Calculated properties

According to OFR2, FeSn2 in Fddd (spins alternating (010) planes) has a net spin moment of 0.00 μB per atom. At the DFT (r2SCAN) level, monoclinic FeMn3Pd3 in Cm, no. 8 (remark: not the ground state) shows a net spin moment of 2.25 μB per atom. At the DFT (LDA) level, tetragonal Fe5SnAl4 in P4/mmm, no. 123 (on the lattice of Fe5GaAl4) shows a net spin moment of 0.20 μB per atom. According to PBEsol+U+SOC, MnGe4Se5 in I4 (remark: not the ground state) has a net spin moment of 0.50 μB per atom. At the WC level, orthorhombic Mn3Co3Ni2 in Immm, no. 71 (+3% biaxial strain in the (100) plane) shows a net spin moment of 1.67 μB per atom. At the PBEsol+SOC level, monoclinic Fe3Ni in P2/m, no. 10 (+2% uniaxial strain along [100]) shows a net spin moment of 2.06 μB per atom. According to PBEsol+U, tetragonal EuCo4P3 in P4/mmm, no. 123 has a net spin moment of 0.88 μB per atom. At the LDA+U level, tetragonal Ag2MnSiS4 in I-42m, no. 121 (spins up-up-down) shows a net spin moment of 0.21 μB per atom. According to DFT (r2SCAN), monoclinic Pd6MnNiS8 in P2/m, no. 10 (+1% uniaxial strain along [100]) has a net spin moment of 0.25 μB per atom. According to LDA+SOC, VHg in R-3m (remark: not the ground state) has a net spin moment of 0.00 μB per atom. According to DFT-PBEsol, gamma′-Ni3Al in Pm-3m (+1% biaxial strain in the (001) plane) has a net spin moment of 0.17 μB per atom. As measured, unstrained Ni3Al (L12, Pm-3m) has a saturation moment per atom of 0.0575 μB. According to DFT (r2SCAN), monoclinic Fe3Mn2Pt4Ni3 in P2/m, no. 10 (remark: doubtful) has a net spin moment of 1.13 μB per atom. According to DFT-PBEsol, tetragonal VHg2 in I4/mmm, no. 139 has a net spin moment of 0.00 μB per atom. According to GAM, tetragonal FeNi9Zn2 in P4/mmm, no. 123 (-3% biaxial strain in the (001) plane, other dimensions held) has a net spin moment of 0.58 μB per atom. At the GAM level, monoclinic K2NiPbO4 in P2/m, no. 10 (spins alternating (010) planes) shows a net spin moment of 0.00 μB per atom. At the vdW-DF-cx+SOC level, cubic RuZn in Pm-3m, no. 221 (remark: doubtful) shows a net spin moment of 0.30 μB per atom.